DFT-r2SCAN run on Zr4In2AlGa in #65, +2% biaxial strain in the (001) plane finished: mean density of states in a window of roughly ±0.4 eV centred on E_F = 0.621 states/eV per atom, strain-induced change in total energy = 10.77 meV atom⁻¹, half-trace of the in-plane stress tensor (compression negative) = 4.032 GPa
DFT-r2SCAN run on Mn4Rh4CuIr3Si4 in #215 finished: mean density of states in a window of roughly ±0.4 eV centred on E_F = 0.307 states/eV per atom, spin polarization around the Fermi energy = 41.82 %, largest local magnetic moment (spin contribution) = 3.828 μ_B